Simulation summary

Co3MoNbRu (R3m) by r²SCAN => D(E) averaged from about 0.2 eV below to about 0.2 eV above EF 0.968 states/eV per atom, spin polarization P close to the Fermi level -19.58 %, largest on-site spin moment 1.696 Bohr magnetons
Be2S3Te2Zn3 (R3m), shear strain of +1.8% between the [0001] and [1-100] directions by PBEsol => electron band mass 0.20 m_0